When the (100) face of orthorhombic KGeNO in Pca21, orthorhombic (film 8.6 angstroms in thickness) is calculated with GAM, the ionization potential (IP) is 4.47 eV.
We ran HLE16 on the (100) face of high-pressure uranium trioxide (film 5.2 angstroms in thickness) and found that its ionization potential (IP) is 9.66 eV.
When the (11-20) surface of ScTlGeBr6 in P312 (10.5 Å film) is calculated with HSE06, the ionization potential (IP) is 6.93 eV.
When the (100) face of orthorhombic Pb4SnSe2Te3 in Imm2, orthorhombic (film 8.9 angstroms in thickness) is calculated with optB88-vdW, the ionization potential (IP) is 4.75 eV.
When the (010) face of monoclinic Na2Li2NpO5 in Cm, monoclinic (film 4.5 angstroms in thickness) is calculated with HSE06, the ionization potential (IP) is 5.51 eV.
When the (110) face of tetragonal Mg2ZnN2 in I4/mmm, tetragonal (film 13.3 angstroms in thickness) is calculated with r²SCAN+D3(BJ)-ATM, the ionization potential (IP) is 4.45 eV.
We ran PBEsol on the (11-20) face of rhombohedral calcium zirconate in R3c, rhombohedral (film 5.6 angstroms in thickness) and found that its ionization potential (IP) is 5.69 eV.
When the (100) face of tetragonal LiBaBi in P4/nmm, tetragonal (film 7.5 angstroms in thickness) is calculated with HISS, the ionization potential (IP) is 3.35 eV.
When the (100) face of monoclinic InTaO3 in C2/m, monoclinic (film 9.5 angstroms in thickness) is calculated with LDA, the ionization potential (IP) is 5.56 eV.
When the (100) face of tetragonal ScSbTe in I4/mmm, tetragonal (film 4.1 angstroms in thickness) is calculated with r²SCAN+D3(BJ), the ionization potential (IP) is 5.12 eV.
When the (100) surface of Zn2Ge3O8 in C2/m (4.8 Å film) is calculated with r2SCAN, the ionization potential (IP) is 6.62 eV.
When the (11-20) surface of MgTi3O6 in R-3 (5.2 Å film) is calculated with r²SCAN+rVV10, the ionization potential (IP) is 4.16 eV.
When the (010) face of monoclinic Ba2HgAsSb in P21/m, monoclinic (film 9.4 angstroms in thickness) is calculated with r2SCAN, the ionization potential (IP) is 3.91 eV.
We ran LDA on the (10-11) face of hexagonal Zr2N2Se in P63/mmc, hexagonal (film 12.2 angstroms in thickness) and found that its ionization potential (IP) is 5.96 eV.
We ran HISS on the (001) face of monoclinic Al2V2O7 in C2/c, monoclinic (film 14.5 angstroms in thickness) and found that its ionization potential (IP) is 7.33 eV.
When the (100) face of tetragonal SrBe2N2 in I4/mcm, tetragonal (film 11.2 angstroms in thickness) is calculated with HSE12, the ionization potential (IP) is 5.49 eV.
When a nanosheet of manganese disulfide is calculated with TM, the ionization potential (IP) is 5.85 eV.
When the (100) face of tetragonal MgCd4S3Te2 in I-4m2, tetragonal (film 4.3 angstroms in thickness) is calculated with HSE12s, the ionization potential (IP) is 5.95 eV.
We ran PBEsol on the (110) face of orthorhombic Ga2AlN3 in C2221, orthorhombic (film 12.7 angstroms in thickness) and found that its ionization potential (IP) is 5.81 eV.
When the (001) face of orthorhombic Ca3CrN3 in Cmcm, orthorhombic (film 12.5 angstroms in thickness) is calculated with r2SCAN, the ionization potential (IP) is 3.09 eV.
We ran SCAN+rVV10 on the (100) surface of Na2BaSiSe4 in I-42m (11.1 Å film) and found that its ionization potential (IP) is 5.92 eV.
We ran r²SCAN+SOC on the (010) face of orthorhombic Cd3Se2Te in Imm2, orthorhombic (film 6.6 angstroms in thickness) and found that its ionization potential (IP) is 5.45 eV.
When the (10-11) surface of Ca5Pb3 in P63/mcm (10.4 Å film) is calculated with HSE12s, the ionization potential (IP) is 2.93 eV.
We ran r²SCAN+D3(BJ)+SOC on the (11-20) surface of Sr2AsCl in R-3m (11.1 Å film) and found that its ionization potential (IP) is 3.51 eV.